Calculated properties

Ti2WCr3 (P4/mmm) | DFT-PBEsol | bulk modulus 188 GPa
Sn4Ge4TeSSe6 (Pm) | SevenNet-l3i5 (machine-learned potential) | bulk modulus 31 GPa